| crystal | space group | system | method | result |
|---|---|---|---|---|
| WCo5Al4 | P4/mmm | - | PET-OMat-S (machine-learned potential) | compression modulus 193 GPa |
| HfTe | P4/nmm | sheet, 2 layers | MS0 | electronic density of states near the Fermi level (within about 0.2 eV) 0.681 states/eV per atom |